DFT-LDA run on CsKS (No. 129) finished: orientationally averaged effective hole mass (harmonic average) = 1.725 m_e
BEEF-vdW run on Mg2CuGaS4 (I-42m) finished: orientationally averaged effective hole mass (harmonic average) = 1.235 m_e
r²SCAN+D3(BJ)-ATM run on Cs2Rb2NaAg3S4 (No. 42) finished: orientationally averaged effective hole mass (harmonic average) = 1.020 m_e
r²SCAN run on MgCdZn3Te5 (Imm2) finished: orientationally averaged effective hole mass (harmonic average) = 0.318 m_e
optB88-vdW run on LiAgCdSiSe3Te (No. 1) finished: orientationally averaged effective hole mass (harmonic average) = 0.877 m_e
rev-vdW-DF2 run on Cs3RbSr2Ca2As4 (No. 42) finished: orientationally averaged effective hole mass (harmonic average) = 0.892 m_e, excess enthalpy over a mechanical mixture of P-4m2 Rb2SrCaAs2 and P-4m2 Cs2SrCaAs2 = 1.760 meV per atom
mTASK run on Ga5AlN6 (No. 65) (remark: doubtful) finished: orientationally averaged effective hole mass (harmonic average) = 0.602 m_e
WC run on NaAg2TlCl6 (No. 146) (remark: doubtful) finished: orientationally averaged effective hole mass (harmonic average) = 1.697 m_e
r²SCAN run on Rb2TeS2 (No. 36) finished: orientationally averaged effective hole mass (harmonic average) = 1.575 m_e
GGA-PBEsol run on ordered Mg0.5Hg0.5O (No. 15) finished: orientationally averaged effective hole mass (harmonic average) = 1.043 m_e, VRH shear modulus G = 40.85 GPa, VRH-averaged elastic modulus E = 107.8 GPa, polycrystalline Poisson's ratio ν (Hill average) = 0.319, longitudinal wave speed c_L in a polycrystal = 4.329 km s⁻¹, speed of sound (shear waves, polycrystal) = 2.230 km s⁻¹
DFT-LDA run on SrGa2Se4 (I422) finished: orientationally averaged effective hole mass (harmonic average) = 0.681 m_e
r²SCAN+D3(BJ) run on KNaCdTe2 (No. 119) finished: orientationally averaged effective hole mass (harmonic average) = 0.524 m_e
SCAN+rVV10 run on CsRb2As (No. 225) finished: orientationally averaged effective hole mass (harmonic average) = 0.870 m_e
r²SCAN run on KClF2 (No. 12) (remark: doubtful) finished: orientationally averaged effective hole mass (harmonic average) = 4.225 m_e
GGA-PBEsol run on Cu4Hg2SiGeS8 (No. 6) finished: orientationally averaged effective hole mass (harmonic average) = 0.282 m_e, VRH shear modulus G = 29.86 GPa, VRH-averaged elastic modulus E = 79.81 GPa, polycrystalline Poisson's ratio ν (Hill average) = 0.336, longitudinal wave speed c_L in a polycrystal = 4.689 km s⁻¹
GGA-PBEsol run on Mg2Cd3SSe4 (No. 44) finished: orientationally averaged effective hole mass (harmonic average) = 0.333 m_e, VRH shear modulus G = 15.56 GPa, VRH-averaged elastic modulus E = 42.41 GPa, polycrystalline Poisson's ratio ν (Hill average) = 0.363, longitudinal wave speed c_L in a polycrystal = 3.976 km s⁻¹